Simulation summary

formula & space group & experiment & functional & result \\
\hline
NaLaHf2O6 & Imm2 & - & r²SCAN+rVV10 & D_calc 7.76 g cm⁻³; cohesive energy per atom 7.14 eV atom⁻¹ \\
molybdenum dioxide & Pnma & MoO2 (distorted rutile, P21/c): density = 6.47 g/cm³ & r²SCAN+U & D_calc 5.45 g cm⁻³; signed distance to the hull of all other phases (positive above) 108 meV per atom \\
MgMn2P2 & P-3m1 & - & r²SCAN+rVV10 & D_calc 3.77 g cm⁻³; signed distance to the hull of all other phases (positive above) 21 meV per atom; cohesive energy per atom 3.81 eV atom⁻¹ \\
KAgHgSe2 & Cmc2_1 & - & r²SCAN+rVV10 & D_calc 6.10 g cm⁻³; cohesive energy per atom 2.65 eV atom⁻¹ \\